DFT results

We ran DFT-HSE06 on monoclinic GdSrO₄ (space group Cm, #8) (remark: doubtful: the cells may be in different spin or electronic states, so their differences needn't come from the stated change) and found that its net spin moment is 1.00 Bohr magnetons per atom.
We ran PET-MAD-S 1.6 (machine-learned potential) on rhombohedral Al₃In₄N₇ (space group R3m, #160) and found that its volume is 13.3 Å³/atom.
When monoclinic VCsBr₆ (space group C2/m, #12) is calculated with DFT-PBEsol, the lowest zone-center optical phonon frequency (negative if imaginary) is 25.80 cm⁻¹.
When tetragonal ZnCs₂Cl₄ (space group I4/mmm, #139) is calculated with DFT-r2SCAN, the lowest zone-center optical phonon frequency (negative if imaginary) is -39.98 cm⁻¹.
We ran DFT-r2SCAN on cubic GaLa₃C (space group Pm-3m, #221) (at the lattice parameters of Gd₃GaC) and found that its density of states within about 0.2 eV of the Fermi energy is 0.647 states/eV per atom.
When trigonal K₄SeSO₆ (space group P3m1, #156) is calculated with r²SCAN+D3(BJ), the volume is 18.0 Å³/atom.
We ran r²SCAN+D3(BJ) on orthorhombic MgCsRbBr₃Cl (space group Imm2, #44) (remark: doubtful) and found that its hole effective mass (harmonic mean over directions) is 2.300 m_e.
We ran SevenNet-0 (machine-learned potential) on tetragonal CdLaAsO (space group P4/nmm, #129) and found that its bulk modulus B0 is 61 GPa.
When monoclinic Ga₄SrO₇ (space group C2/c, #15) (ε = +1.6% along [001], all other strain components zero) is calculated with r²SCAN+D4, the total energy per atom referenced to zero strain is 2.066 meV/atom and the stress along the uniaxial loading direction (positive for tension) is 2.926 GPa.
We ran PET-OMat-S (machine-learned potential) on orthorhombic Ga₄InN₅ (space group Imm2, #44) and found that its volume is 12.5 Å³/atom.
We ran PET-MAD-S 1.6+D3(BJ) (machine-learned potential) on monoclinic Cd₃PBrI₂ (space group Pm, #6) and found that its volume is 34.2 Å³/atom.
When TaPd2Ni (space group P4/mmm) (-2.4% biaxial strain in the (001) plane) is calculated with HSE03, the net spin moment is 0.26 Bohr magnetons per atom.
We ran DFT-r2SCAN on tetragonal Zn₂SeTe (space group I-42d, #122) and found that its volume is 25.5 Å³/atom.
When monoclinic NbTa (space group P2₁/m, #11) is calculated with DFT-PBEsol, the bulk modulus B0 is 196 GPa.
We ran PET-OMat-S (machine-learned potential) on tetragonal AlB₃N₄ (space group P-4m2, #115) (ε = +3% along [110], all other strain components zero) and found that its total energy per atom referenced to zero strain is 10.53 meV/atom and its stress along the uniaxial loading direction (positive for tension) is 16.15 GPa.
We ran DFT-r2SCAN on orthorhombic ZrZnO₃ (space group Pnma, #62) and found that its cell length a is 5.407 angstrom, its length of lattice vector b is 7.930 angstrom, its lattice parameter c is 5.344 angstrom, its calculated density is 5.931 g/cm3 and its mean nearest-neighbor separation is 2.019 angstrom.